Crystal & Space group & Case & Functional & Result \\
\hline
trigonal Li$_{10}$Ca$_{2}$O$_{7}$ & #164 & - & r²SCAN & shear modulus 76 GPa; Young's modulus 179 GPa \\
LaHfTaO6 & Cm & - & HSE & magnetic moment 0.00 μB/atom \\
tetragonal ThScPt$_{2}$In & #136 & without spin polarization & r²SCAN & density 11.98 g/cm³; cohesive energy 5.89 eV/atom; states at Fermi level 0.628 per eV per atom \\
monoclinic VOClF & #9 & - & r2SCAN+U & volume 15.3 Å³/atom \\
tetragonal Eu$_{2}$VO$_{4}$ & #139 & - & r2SCAN+U, with Eu²⁺ and U = 5 eV & position of the lowest empty 4f level by r2SCAN+U 10.0 eV; position of the highest filled 4f level by r2SCAN+U -0.4 eV \\
tetragonal Tl$_{2}$HgHfS$_{4}$ & #121 & - & r2SCAN+rVV10 & formation energy -0.84 eV/atom \\
hexagonal BaRh$_{5}$ & #191 & - & r²SCAN & magnetic moment 0.00 μB/atom \\
PbCu2O2(OH)2 & Cc & - & r²SCAN & magnetic moment 0.00 μB/atom \\
triclinic La$_{2}$RhSn$_{4}$ & #2 & - & r²SCAN & magnetic moment 0.00 μB/atom \\
cubic Cr$_{3}$B & #223 & - & r²SCAN & bulk modulus 298 GPa \\
trigonal Cs$_{2}$MgSn & #152 & - & r²SCAN & volume 49.5 Å³/atom \\
monoclinic Rh$_{2}$BiSb & #11 & - & r²SCAN & computed band gap 0.00 eV \\